Computed values

formula & space group & system & experimental value & functional & result \\
\hline
Ti2Sb & P63/mmc & - & - & r²SCAN-L & computed E$_{gap}$ 0.00 eV \\
HgBaO$_2$ & R-3m & - & - & RS-DDH & threshold energy for strong absorption (10 per micrometer) 5.280 eV; reflectivity R(λ = 589 nm) 8.696 %; n at 589 nm 1.836; Im(ñ) at 589 nm 0.000; n at 193 nm 2.281; Im(ñ) at 193 nm 0.478 \\
CdBr2 & - & sheet, two layers, turned 180°, Br over Br & - & r²SCAN+D3(BJ) & bilayer binding energy 0.117 J/m² \\
ordered In$_{0.5}$Ga$_{0.5}$As$_{0.25}$P$_{0.25}$Sb$_{0.5}$ & P2 & 2 + 2 superlattice & - & HSE12 & computed E$_{gap}$ 0.62 eV \\
InSb & P4/nmm & - & InSb (F-43m): density 5.775 g/cm³ (298 K) & PBEsol & D$_{calc}$ 7.132 g/cm3; mean distance to the closest neighbouring atom 3.007 Å; lattice parameter a 4.807 Å; c-axis lattice parameter 4.767 Å; avg. distance from Sb to its 4 NNs 3.007 Å \\
Cu$_4$YLaLi$_2$P$_4$ & P-3m1 & 1 + 1 superlattice & - & PBEsol & formation enthalpy -0.86 eV per atom \\
VTaTiZrN$_2$ & Pmm2 & 1 + 1 superlattice & - & PET-OMat-S (machine-learned potential) & polycrystalline shear modulus in the Voigt-Reuss-Hill approximation 101.6 GPa; Hill-averaged Young's modulus 261.4 GPa; Hill-averaged Poisson ratio 0.287; aggregate compressional wave velocity V$_P$ 6.313 km s⁻¹; transverse acoustic velocity v$_T$ in polycrystalline form 3.453 km s⁻¹; Debye temperature derived from elastic moduli 488.0 K \\
Ni$_2$AsSe$_2$ & - & 2D form, two layers, parallel, Se over Se & - & r2SCAN & DOS within ~0.2 eV of E$_F$ 0.471 states/eV per atom \\
ZnSe & - & - & band gap 2.6 eV (cubic) & TM & computed E$_{gap}$ 1.45 eV \\
PdNiMgSrSi$_2$ & P2/m & 1 + 1 superlattice & - & HSE06 & computed E$_{gap}$ 0.00 eV \\
anatase (TiO$_2$) & - & - & bulk modulus 179 GPa (anatase, K' refined as 4.5, high-pressure X-ray diffraction) & PBEsol & bulk elastic modulus 190 GPa \\
MoCoNi2 & P4/mmm & - & - & PBEsol+DMFT & max. long-lived d moment (PM state) 0.329 μB; maximum equal-time d-shell moment 1.793 μB; effective mass enhancement 1.365 \\